DFT results

We ran r2SCAN on a (311)-oriented surface of MgFeIr2 (space group Fm-3m) and found that its surface energy σ is 2.5 J m⁻². When a (211)-oriented surface of marshite (cuprous iodide) is calculated with r2SCAN, the surface energy σ is 0.2 J m⁻². When a (10-14)-oriented surface of Li3In3Sn5 (space group R3m) is calculated with r2SCAN+rVV10, the surface energy σ is 0.7 J m⁻². We ran r2SCAN on a (100)-oriented surface of Hf4Fe4Ge3Si4 (space group I4/mmm) and found that its surface energy σ is 1.9 J m⁻². When a (031)-oriented surface of Ag2TaSbO6 (space group Imm2) is calculated with r2SCAN (remark: may be polar), the surface energy σ is 1.1 J m⁻². We ran r2SCAN on the (120) surface of GdSc4Fe5 (space group P4/m) and found that its surface energy σ is 1.3 J m⁻². We ran PBEsol on a (100)-oriented surface of Hf2Ni9Ge (space group P4/mmm) (NSP calculation) and found that its surface energy σ is 2.5 J m⁻². We ran r2SCAN+D4 on the (103) surface of Au3AsSe4 (space group I-42m) (remark: perhaps lowered by a distortion) and found that its surface energy σ is 0.1 J m⁻². When the (321) surface of Mn4Zn3Ga (space group Im-3m) is calculated with r2SCAN, the surface energy σ is 1.5 J m⁻². We ran r2SCAN+U on the (103) surface of Gd2Ni2O5 (space group P4/mmm) (remark: perhaps lowered by a distortion) and found that its surface energy σ is 0.6 J m⁻². When the (101) surface of Cs4Cd5PdS8 (space group C2) is calculated with r2SCAN+rVV10, the surface energy σ is 0.5 J m⁻². When a (101)-oriented surface of K3SnOF5 (space group P2_1) is calculated with r2SCAN, the surface energy σ is 0.3 J m⁻². When a (011)-oriented surface of BaMgP2 (space group Pnma) is calculated with r2SCAN+rVV10, the surface energy σ is 0.7 J m⁻². We ran r2SCAN on a (221)-oriented surface of Fe3Ni (space group P4/mmm) and found that its surface energy σ is 2.5 J m⁻². When a (11-20)-oriented surface of MnRhGa (space group P3m1) is calculated with r2SCAN, the surface energy σ is 1.5 J m⁻². When a (10-14)-oriented surface of LiNbO3-type FeInO3 (space group R3c) is calculated with r2SCAN, the surface energy σ is 1.4 J m⁻².